| crystal | symmetry | system | method | remark | result |
|---|---|---|---|---|---|
| BaMg2Cu | Cmcm, orthorhombic | - | r²SCAN | - | volumetric mass density 3.73 g/cm³; D(EF) 0.59 per eV per atom |
| Sc5Ge3 | P63/mcm, hexagonal | - | r²SCAN | - | shear modulus 73 GPa; E 172 GPa |
| UIr2Ge2 | P4/nmm | - | r²SCAN | - | magnetic moment 0.0 μB/atom |
| LaCuSn | P63/mmc, hexagonal | - | r²SCAN | - | calculated band-gap energy 0.0 eV |
| Ba3Al2Si3 | Cmcm, orthorhombic | - | r²SCAN | - | calculated band-gap energy 0.0 eV |
| GdTaRu2 | Fm-3m | - | r²SCAN | - | atomic volume 17 Å3/atom |
| Ca3Au2Bi2 | Cmmm | - | r2SCAN+rVV10 | - | atomic volume 26 Å3/atom |
| GdRh2Zn | P4/mmm, tetragonal | - | r²SCAN | - | mean E_vac for a set of vacancies 1.38 eV |
| NaZn2GaSe4 | I-42m, tetragonal | - | r2SCAN+rVV10 | - | E_f -0.9 eV/atom |
| Bi2Te2O5(TeO3)2 | P21/c, monoclinic | - | r²SCAN | - | total (electronic + ionic) dielectric constant 27 |
| BaSc2O4 | C2/c, monoclinic | - | r²SCAN | - | E_f -3.6 eV/atom |
| GdCuPb | P63/mmc | - | r²SCAN | - | calculated band-gap energy 0.0 eV |
| CaZn11 | I41/amd | (100) surface | r²SCAN | - | surface formation energy 1.1 J m-2 |
| Co4InGe6(001) | I-42m, tetragonal | - | r²SCAN | on (001), N next to Ge, H to Co and In | dissociation barrier of adsorbed NH3 (r2SCAN) 1.04 eV; DFT-r2SCAN reaction barrier for NH3 dissociation starting from the free molecule and clean surface 0.51 eV; ETS for NH3 dissociation in r2SCAN 0.511 eV |
| Mg3In2S6 | P-3m1, trigonal | - | r²SCAN | - | volumetric mass density 3.42 g/cm³; signed distance to the hull of all other phases (positive above) 33 meV/atom; energy of cohesion 3.76 eV/atom |
| Ag2In2TeSe3 | C2, monoclinic | - | HSE06 | - | calculated Eg (direct) 0.92 eV; calculated band-gap energy (incl. SOC) 0.81 eV |
| ScMg2Cu | I4/mmm, tetragonal | - | r²SCAN | - | atomic volume 20 Å3/atom |
| Cu | Fm-3m | (111) surface | the study of adsorption in HSE06 (starting from r2SCAN+rVV10's structures) | - | H adsorption energy (HSE06) -0.27 eV; Cl adsorption energy (HSE06) -1.01 eV; HSE06 adsorption energy of H relative to that of Cl 0.74 eV |
| layered perovskite Sr2MoO4 | - | - | r²SCAN | - | maximum atomic magnetic moment μ_max 0.85 μB; saturation magnetization 0.00 T; absolute spin polarisation at the Fermi level 0.00 %; E(lowest non-FM order) − E(FM) -72 meV per magnetic atom |
| Sc3AsTe3(001) | P21/m, monoclinic | - | r²SCAN | - | surface formation energy 0.2 J m-2 |
| TiV2GeN(130) | Cmcm, orthorhombic | - | r²SCAN | - | surface formation energy 1.5 J m-2 |
| AgInSnS4 | Imma, orthorhombic | - | r2SCAN+rVV10 | - | magnetic moment 0.0 μB/atom |
| CoIr3 | I4/mmm | (112) surface | r²SCAN | - | r2SCAN-calculated fluorine adsorption energy ΔE_F 0.098 eV |
| Sr3La4O9(110) | Cc, monoclinic | - | r²SCAN | - | surface formation energy 1.0 J m-2 |